DFT results

The (131) surface plane of Sc2GaP (space group Cmcm) was studied in r2SCAN meta-GGA, where its surface energy σ equals 1.25 J/m².

The (110) surface plane of MnNi6As (space group P4/mmm) was studied in r²SCAN+rVV10, where its surface energy σ equals 2.44 J/m².

The (211) surface plane of ScFe2 (space group Fd-3m) was studied in r2SCAN meta-GGA, where its surface energy σ equals 2.10 J/m².

The (211) surface of SrPtGe (space group P213) was studied in r²SCAN+rVV10, where its surface energy σ equals 1.20 J/m².

The (010) surface plane of Ca2TaMoO6 (space group P21/c) was studied in r²SCAN+U, where its surface energy σ equals 1.58 J/m².

The (01-1) surface plane of ScTe5 (space group P-1) was studied in r2SCAN meta-GGA (remark: perhaps lowered by a distortion), where its surface energy σ equals 0.16 J/m².

The (21-30) surface of LuCo3Be2 (space group P6/mmm) was studied in DFT (PBEsol), where its surface energy σ equals 2.55 J/m².

Within r2SCAN meta-GGA, the (112) surface plane of CuMnGaS3 (space group I-42d) (remark: may be polar) is found to have a surface energy σ of 0.70 J/m².

The (10-10) surface plane of hexagonal cadmium sulphide was studied in r²SCAN+rVV10, where its surface energy σ equals 0.54 J/m².

Within r²SCAN+rVV10, the (101) surface plane of Sb2Se2S (space group Pnma) is found to have a surface energy σ of 0.30 J/m².

The (110) surface plane of MgRhSb (space group F-43m) was studied in r2SCAN meta-GGA, where its surface energy σ equals 1.03 J/m².

The (112) surface plane of Y3Zn4Si4 (space group Immm) was studied in r2SCAN meta-GGA, where its surface energy σ equals 1.20 J/m².